First-principles data

1. the intermediate in the aqueous cleavage of the B-O bond of B(OH)2-OSi(OH)3 (a cluster model of borosilicate glass) by water (helped by HF), 3 further explicit waters, etchant at 1 mol/L, associative path; at this point: adduct: B3LYP-D4/C-PCM boron–oxygen separation along the bond to the leaving group 1.442 Å
2. the first transition state in the aqueous cleavage of the B-O bond of B(OH)2-OSi(OH)3 (a cluster model of borosilicate glass) by acid hydrolysis with H3O⁺, 1 further explicit water, etchant at 1 mol/L, associative path; at this point: B-O forms: B3LYP-D4/C-PCM boron–oxygen separation along the bond to the leaving group 1.397 Å, modulus of the imaginary frequency ωi 196 cm-1, bond-forming B–O distance 1.925 Å, ∠(forming bond, bond to LG) 99 deg
3. first transition state in the aqueous cleavage of the B-O bond of B(OH)2-OSi(OH)3 (a cluster model of borosilicate glass) by H3PO4, 2 further explicit waters, etchant at 1 mol/L, associative path; at this point: B-O forms: B3LYP-D4/C-PCM boron–oxygen separation along the bond to the leaving group 1.409 Å, modulus of the imaginary frequency ωi 203 cm-1, bond-forming B–O distance 1.947 Å, ∠(forming bond, bond to LG) 98 deg
4. transition state of the gas-phase ligand exchange Rh(acac)3 + BH3 → RhH(acac)2 + BH2OC(CH3)(CHC(CH3)(O)), singlet path, step 1 of 2; acac: acetylacetonate: ωB97X-D3(BJ) r(B–O) for the bond made in the reaction 1.55 Å, B-O Mayer bond order (bond formed by the reaction) 0.62
5. second intermediate in the aqueous cleavage of the B-O bond of B(OH)F-OSi(OH)3 (a cluster model of borosilicate glass) by acid hydrolysis with H3O⁺, 3 further explicit waters, etchant at 1 mol/L, associative path; at this point: adduct: B3LYP-D4/C-PCM boron–oxygen separation along the bond to the leaving group 1.598 Å
6. second transition state in the aqueous cleavage of the B-O bond of [B(OH)3-OSiH3]⁻ (a cluster model of borosilicate glass) by HF2⁻, 3 further explicit waters, etchant at 1 mol/L, dissociative path; at this point: B-F forms: B3LYP-D4/C-PCM (remark: continuum solvation is poor at so high a charge) boron–oxygen separation along the bond to the leaving group 3.704 Å, modulus of the imaginary frequency ωi 244 cm-1, bond-forming B–F distance 1.931 Å, ∠(forming bond, bond to LG) 38 deg
7. gaseous B(OiPr)2⁺, singlet, cation of: diisopropoxoboron: ωB97X-D3(BJ) r(B-O) (center to ligand) 1.258 Å, O–B–O interatomic angle 176 deg
8. second intermediate in the aqueous cleavage of the B-O bond of B(OH)2-OSi(OH)3 (a cluster model of borosilicate glass) by HF with H3PO4, 3 further explicit waters, etchant at 1 mol/L, its parts already together, associative path; at this point: adduct: B3LYP-D4/C-PCM boron–oxygen separation along the bond to the leaving group 1.590 Å, new-bond length d(B–F) 1.408 Å, new bond–leaving group bond angle 104 deg
9. first transition state in the aqueous cleavage of the B-O bond of B(OH)2-OSi(OH)3 (a cluster model of borosilicate glass) by H3PO4 with H3O⁺, 3 further explicit waters, etchant at 1 mol/L, its parts already together, associative path; at this point: B-O forms: B3LYP-D4/C-PCM boron–oxygen separation along the bond to the leaving group 1.419 Å, modulus of the imaginary frequency ωi 158 cm-1, bond-forming B–O distance 1.810 Å, ∠(forming bond, bond to LG) 103 deg
10. first transition state in the aqueous cleavage of the B-O bond of B(OH)F-OSi(OH)3 (a cluster model of borosilicate glass) by F⁻, 3 further explicit waters, etchant at 1 mol/L, associative path; at this point: B-F forms: B3LYP-D4/C-PCM boron–oxygen separation along the bond to the leaving group 1.363 Å, modulus of the imaginary frequency ωi 74 cm-1, bond-forming B–F distance 2.270 Å, ∠(forming bond, bond to LG) 96 deg
11. the first transition state in the aqueous cleavage of the B-O bond of B(OH)2-OSi(OH)3 (a cluster model of borosilicate glass) by water (helped by F⁻), 3 further explicit waters, etchant at 1 mol/L, associative path; at this point: B-O forms: B3LYP-D4/C-PCM boron–oxygen separation along the bond to the leaving group 1.398 Å, modulus of the imaginary frequency ωi 223 cm-1, bond-forming B–O distance 1.999 Å, ∠(forming bond, bond to LG) 102 deg
12. intermediate of the gas-phase ligand exchange Cu(dmap)2 + BH3 → CuH(dmap) + BH2OCH(CH2N(CH3)2)(CH3), doublet, with both the old and the new bonds; dmap: 1-dimethylamino-2-propoxide: ωB97X-D3(BJ) r(B–O) for the bond made in the reaction 1.48 Å, B-O Mayer bond order (bond formed by the reaction) 0.88
13. second transition state in the aqueous cleavage of the B-O bond of [B(OH)3-OH]⁻ by HF, 3 further explicit waters, etchant at 1 mol/L, dissociative path; at this point: B-F forms: B3LYP-D4/C-PCM boron–oxygen separation along the bond to the leaving group 3.551 Å, modulus of the imaginary frequency ωi 238 cm-1, bond-forming B–F distance 1.938 Å, ∠(forming bond, bond to LG) 83 deg
14. intermediate of the gas-phase ligand exchange Co(acac)2 + BH3 → CoH(acac) + BH2OC(CH3)(CHC(CH3)(O)), quartet, with both the old and the new bonds; acac: acetylacetonate: ωB97X-D3(BJ) r(B–O) for the bond made in the reaction 1.55 Å, B-O Mayer bond order (bond formed by the reaction) 0.60
15. gaseous BOCl2⁺, singlet, rearranged, cation of: dichlorooxoboron: ωB97X-D3(BJ) B–O interatomic distance 1.258 Å, shortest B–Cl distance 1.620 Å
16. first transition state in the aqueous cleavage of the B-O bond of [B(OH)F2-OSiH3]⁻ (a cluster model of borosilicate glass) by OH⁻, 3 further explicit waters, etchant at 1 mol/L, dissociative path; at this point: B-O breaks: B3LYP-D4/C-PCM (remark: continuum solvation is poor at so high a charge) boron–oxygen separation along the bond to the leaving group 2.352 Å, modulus of the imaginary frequency ωi 132 cm-1
17. first transition state in the aqueous cleavage of the B-O bond of BF2-OSi(OH)3 (a cluster model of borosilicate glass) by HF with H3O⁺, 3 further explicit waters, etchant at 1 mol/L, its parts already together, associative path; at this point: B-F forms and H transfer: B3LYP-D4/C-PCM boron–oxygen separation along the bond to the leaving group 1.347 Å, modulus of the imaginary frequency ωi 46 cm-1, bond-forming B–F distance 2.301 Å, ∠(forming bond, bond to LG) 98 deg
18. transition state in the aqueous cleavage of the B-O bond of [BF3-OH]⁻ by HF, 3 further explicit waters, etchant at 1 mol/L, direct path with no adduct; at this point: B-F forms and B-O breaks: B3LYP-D4/C-PCM boron–oxygen separation along the bond to the leaving group 2.259 Å, modulus of the imaginary frequency ωi 236 cm-1, bond-forming B–F distance 2.431 Å, ∠(forming bond, bond to LG) 179 deg
19. the first transition state in the aqueous cleavage of the B-O bond of B(OH)2-OSi(OH)3 (a cluster model of borosilicate glass) by HF2⁻ with NH4⁺, 3 further explicit waters, etchant at 1 mol/L, its parts already together, associative path; at this point: B-F forms: B3LYP-D4/C-PCM boron–oxygen separation along the bond to the leaving group 1.391 Å, modulus of the imaginary frequency ωi 252 cm-1, bond-forming B–F distance 1.952 Å, ∠(forming bond, bond to LG) 100 deg